Computed values

When a neutral Al vacancy (site 1 of 7) in GaAl7N7As (Pm) (32-atom cell, from the pure elements) is calculated with DFT (PBEsol), the defect formation energy is 6.78 eV.
When a neutral tellurium-on-antimony antisite defect (Te_Sb) in Na2 Sb1 Sc1 Te4 (No. 10) (relative to the pure elements, supercell of 32 atoms) is calculated with BLYP (remark: doubtful: it includes the strain energy of another functional's geometry), the defect formation energy is 1.37 eV.
We ran MS-PBEl on a neutral hydrogen interstitial defect (H_i) in nickel monoboride (No. 15) (32-atom simulation cell, B-rich chemical potentials) (remark: doubtful: it includes the strain energy of another functional's geometry) and found that its defect formation energy is 1.37 eV.
When the neutral selenium self-interstitial (Se_i) in Ga1 In7 S4 Se4 (No. 1) (relative to the pure elements, supercell of 32 atoms) is calculated with r2SCAN+D3(BJ) (remark: doubtful: it includes the strain energy of another functional's geometry), the defect formation energy is 0.95 eV.
When a neutral missing fluorine atom (v_F) (3-fold site) in Ba2 Cu1 F6 (No. 64) (relative to the pure elements, supercell of 36 atoms) is calculated with DFT (r2SCAN), the defect formation energy is 4.08 eV.
When a neutral missing cadmium atom (v_Cd) in Cd1 K2 Sn1 (No. 63) (relative to the pure elements, supercell of 32 atoms) is calculated with DFT-LDA, the defect formation energy is 1.28 eV.
When a neutral La interstitial in La5Ag2In (I4/mcm) (32-atom cell, from the pure elements) is calculated with DFT (r2SCAN), the defect formation energy is 1.00 eV.
When a neutral yttrium-on-silver antisite defect (Y_Ag) in Ag6 Ca1 Y2 (No. 191) (relative to the pure elements, supercell of 27 atoms) is calculated with r2SCAN+D3(BJ)-ATM, the defect formation energy is 1.04 eV.
We ran DFT (r2SCAN) on a neutral missing aluminum atom (v_Al) in Al1 Be1 Ga1 Se4 (No. 82) (relative to the pure elements, supercell of 56 atoms) and found that its defect formation energy is 5.32 eV.
When the neutral cesium self-interstitial (Cs_i) in Cs1 O6 Te2 (No. 227) (relative to the pure elements, supercell of 36 atoms) is calculated with PET-OMat-S (machine-learned potential), the defect formation energy is 0.66 eV.
When a neutral missing arsenic atom (v_As) (next to 3 Al and 1 Ga) in Al1 As5 B2 Ga2 (No. 160) (relative to the pure elements, supercell of 30 atoms) is calculated with DFT (PBEsol), the defect formation energy is 2.04 eV.
We ran SevenNet-0 (machine-learned potential) on a neutral missing aluminum atom (v_Al) (site 2 of 4) in Al7 As1 P6 (No. 44) (relative to the pure elements, supercell of 28 atoms) and found that its defect formation energy is 3.48 eV.